unterminated amorphous InGaZnO4, reaction H2O → OH* + H* (dissociative adsorption), 1.16 nm² supercell; RPBE//r²SCAN+rVV10 (remark: r2SCAN+rVV10 missed its lab check on barriers; one patch of a glass that a learned potential made); Ea (from the adsorbed state): 0.08 eV; ETS relative to the separated reactants: -0.79 eV; reverse barrier: 0.10 eV
OH-covered amorphous SiO2 (4.1 nm⁻²), etch step (*O)2SiF2 + HF(g) + NH3(g) → (*O)SiF3 + *OH + NH3(g) (HF breaking the Si-O back bond, with NH3 as the proton's relay; once the site has reacted with 1 HF), Si site with initial d(Si–F) = 1.57, 1.58 Å and d(Si–O) = 1.59, 1.61 Å, 1.45 nm² supercell; ωB97M-V//r²SCAN+rVV10 with a CCSD(T) cluster correction (remark: r2SCAN+rVV10 missed its lab check on barriers; a higher saddle may lie on the way; one patch of a glass that a learned potential made; one site of one small amorphous model; the surface is metastable, as it has a lower form); intrinsic activation energy (relative to the adsorbed reactant): 0.61 eV; TS energy relative to separated reactants: -0.95 eV; energy barrier of the back reaction from an intermediate: 0.52 eV; max_(i<j) (Ej − Ei) along the reaction path, including desorption: 0.99 eV